First-principles data

formula & system & method & length of the breaking N-H bond in the transition state [Å] & magnitude of the TS imaginary frequency with the slab atoms held fixed [cm^-1] & Bader charge on the adsorbate in the transition state (net) [e] & ZPE correction to E$_{a}$,fwd [eV] \\
\hline
hydrogen loss from adsorbed N$_{2}$H$_{4}$ (N$_{2}$H$_{4}$* → NH$_{2}$NH* + H*) on the Rh(111) slab carrying 1.9 preadsorbed C5H4Me groups per nm² & surface cell area 1.57 nm² & rev-vdW-DF2 & 1.54 & 841 & -0.06 & -0.22 \\